[HSE06 ΔSCF on r2SCAN geometries] monoclinic ZrO2 (space group P21/c), Pb on Zr's site, charge -2, atom: Zr with 7 O at 1.96 to 2.28 Å, 4.0 Å from the defect (remark: such values missed their lab check, which had only other elements): Zr 3d binding energy shift with respect to the pristine bulk = -0.62 eV